orthorhombic Mo1 Si4 V2 W1 (Pmm2)
functional: PBEsol
remark: without LO-TO splitting
highest phonon wavenumber at q = 0 (without LO–TO splitting): 442 cm-1

hexagonal As1 C2 Hf4 Sn1 (P-6m2)
functional: PBEsol
enthalpy of formation: -1.0 eV atom⁻¹